DFT results

1. Ba4BiSb [#107]: LDA density of states within about 0.2 eV of the Fermi energy 0.674 states/eV per atom
2. HfRuTiN3 [Imm2]: PBE density of states within about 0.2 eV of the Fermi energy 0.379 states/eV per atom
3. AgInBi2 [Immm]: PBEsol+D3(BJ) density of states within about 0.2 eV of the Fermi energy 0.492 states/eV per atom, average electron speed at the Fermi level 8.605 10⁵ m/s
4. CsTlCl3 [#221]: PBEsol density of states within about 0.2 eV of the Fermi energy 0.204 states/eV per atom
5. Fe2CoNi [#123], -1% biaxial strain in the (001) plane: PBEsol density of states within about 0.2 eV of the Fermi energy 1.242 states/eV per atom, spin polarization P close to the Fermi level -73.88 %, maximum spin magnetic moment on a single atom 2.800 Bohr magnetons
6. L12 Mg3Sn: PBE density of states within about 0.2 eV of the Fermi energy 0.407 states/eV per atom
7. Ge2Si3C5 [#160]: rev-vdW-DF2 density of states within about 0.2 eV of the Fermi energy 0.126 states/eV per atom
8. Au [Fm-3m]: r2SCAN density of states within about 0.2 eV of the Fermi energy 0.263 states/eV per atom, average electron speed at the Fermi level 14.47 10⁵ m/s
9. TiNbSiGe [#25]: PBE density of states within about 0.2 eV of the Fermi energy 0.545 states/eV per atom
10. MoVP2I2 [#187], at 1.5 GPa: rev-vdW-DF2 density of states within about 0.2 eV of the Fermi energy 0.943 states/eV per atom, spin polarization P close to the Fermi level 51.31 %, maximum spin magnetic moment on a single atom 1.438 Bohr magnetons
11. Pb2ZnSe3 [#139]: LDA (remark: doubtful) density of states within about 0.2 eV of the Fermi energy 0.061 states/eV per atom
12. Ag2MnSnS4 [I-42m], +2% biaxial strain in the (001) plane: revTPSS (remark: doubtful) density of states within about 0.2 eV of the Fermi energy 0.035 states/eV per atom, spin polarization P close to the Fermi level 20.19 %
13. W2B [#140], -3% biaxial strain in the (001) plane: SCAN density of states within about 0.2 eV of the Fermi energy 0.496 states/eV per atom
14. TiCoNi2Al2 [#38], at 8 GPa: r2SCAN density of states within about 0.2 eV of the Fermi energy 0.590 states/eV per atom
15. B1 ScSb: PBE density of states within about 0.2 eV of the Fermi energy 0.183 states/eV per atom, average electron speed at the Fermi level 6.859 10⁵ m/s, direction-averaged Drude plasma frequency 3.061 eV, ⟨ρλ⟩ (orientational average) 36.89 10⁻¹⁶ Ω m²
16. BaSrMo2O6 [#123], -2.4% biaxial strain in the (001) plane: SCAN density of states within about 0.2 eV of the Fermi energy 0.336 states/eV per atom